Simulation summary

- the fifth transition state in the aqueous cleavage of the Si-N bond of Si(NH2)2(OH)-N(SiH3)2 (a cluster model of silicon nitride) by acid hydrolysis with H3O⁺, 3 further explicit waters, etchant at 1 mol/L, associative path; at this point: Si-N breaks: ωB97M-V/SMD//B3LYP-D4 Si-N Wiberg bond order (bond to the leaving group) 0.13, intrinsic atomic orbital charge on the central Si 1.81 e, intrinsic atomic orbital charge on the leaving N -1.14 e